* Ir4MgLa2P3 [P-4m2]: DFT-r2SCAN σ_abs/V for a small spherical nanoparticle in water at λ = 400–700 nm 11 μm²/μm³, σ_abs/V for a small spherical nanoparticle in water at λ = 700–1350 nm 5.5 μm²/μm³
* ordered Hf0.5Ti0.5Mo7 [Cmmm]: DFT-r2SCAN σ_abs/V for a small spherical nanoparticle in water at λ = 400–700 nm 9.8 μm²/μm³, σ_abs/V for a small spherical nanoparticle in water at λ = 700–1350 nm 3.6 μm²/μm³
* ZnAuAgZr [F-43m]: DFT-r2SCAN σ_abs/V for a small spherical nanoparticle in water at λ = 400–700 nm 19 μm²/μm³, σ_abs/V for a small spherical nanoparticle in water at λ = 700–1350 nm 5.1 μm²/μm³
* CaHgGe [P63mc]: DFT-r2SCAN σ_abs/V for a small spherical nanoparticle in water at λ = 400–700 nm 8.7 μm²/μm³, σ_abs/V for a small spherical nanoparticle in water at λ = 700–1350 nm 2.1 μm²/μm³
* Rh2CrGa [I4/mmm]: DFT-r2SCAN σ_abs/V for a small spherical nanoparticle in water at λ = 400–700 nm 12 μm²/μm³, σ_abs/V for a small spherical nanoparticle in water at λ = 700–1350 nm 3.2 μm²/μm³
* SnBiTe2 [Cmcm]: r2SCAN+rVV10 σ_abs/V for a small spherical nanoparticle in water at λ = 400–700 nm 10 μm²/μm³, σ_abs/V for a small spherical nanoparticle in water at λ = 700–1350 nm 3.8 μm²/μm³
* dimagnesium germanide [P4/nmm]: DFT-r2SCAN σ_abs/V for a small spherical nanoparticle in water at λ = 400–700 nm 7.4 μm²/μm³, σ_abs/V for a small spherical nanoparticle in water at λ = 700–1350 nm 3.8 μm²/μm³
* SnGa2Au6 [C2/m]: DFT-r2SCAN σ_abs/V for a small spherical nanoparticle in water at λ = 400–700 nm 17 μm²/μm³, σ_abs/V for a small spherical nanoparticle in water at λ = 700–1350 nm 2.5 μm²/μm³
* BiTl8 [I4/mmm]: DFT-r2SCAN σ_abs/V for a small spherical nanoparticle in water at λ = 400–700 nm 13 μm²/μm³, σ_abs/V for a small spherical nanoparticle in water at λ = 700–1350 nm 2.9 μm²/μm³
* AlAu2CaSi [I-4m2]: DFT-r2SCAN σ_abs/V for a small spherical nanoparticle in water at λ = 400–700 nm 21 μm²/μm³, σ_abs/V for a small spherical nanoparticle in water at λ = 700–1350 nm 5.7 μm²/μm³
* AuPdHf [P4/nmm]: DFT-r2SCAN σ_abs/V for a small spherical nanoparticle in water at λ = 400–700 nm 8.8 μm²/μm³, σ_abs/V for a small spherical nanoparticle in water at λ = 700–1350 nm 7.4 μm²/μm³
* VMo2Ir3 [Pmmm]: DFT-r2SCAN σ_abs/V for a small spherical nanoparticle in water at λ = 400–700 nm 7.8 μm²/μm³, σ_abs/V for a small spherical nanoparticle in water at λ = 700–1350 nm 3.8 μm²/μm³
* LaMgNi2 [P63/mmc]: DFT-r2SCAN σ_abs/V for a small spherical nanoparticle in water at λ = 400–700 nm 19 μm²/μm³, σ_abs/V for a small spherical nanoparticle in water at λ = 700–1350 nm 6.0 μm²/μm³
* Au2Hf [I4/mmm]: DFT-r2SCAN σ_abs/V for a small spherical nanoparticle in water at λ = 400–700 nm 11 μm²/μm³, σ_abs/V for a small spherical nanoparticle in water at λ = 700–1350 nm 5.8 μm²/μm³
* Sn2GaMg [P4/mmm]: DFT-r2SCAN σ_abs/V for a small spherical nanoparticle in water at λ = 400–700 nm 4.9 μm²/μm³, σ_abs/V for a small spherical nanoparticle in water at λ = 700–1350 nm 1.8 μm²/μm³
* La2Pt4Zn3Al [P-4m2]: DFT-r2SCAN σ_abs/V for a small spherical nanoparticle in water at λ = 400–700 nm 21 μm²/μm³, σ_abs/V for a small spherical nanoparticle in water at λ = 700–1350 nm 5.0 μm²/μm³